4H-metallic silver(0001) surface, 16.3 Å slab by SCC-DFTB (tight binding) -> surface energy 1.06 J/m2; vs experiment: Ag (Fm-3m): mean surface energy = 1.14 J/m²
orthorhombic antimony sesquioxide(001) surface [Pccn], 10.8 Å slab by PBEsol+D3(BJ) (remark: doubtful: it includes the strain energy of another functional's geometry) -> surface energy 1.22 J/m2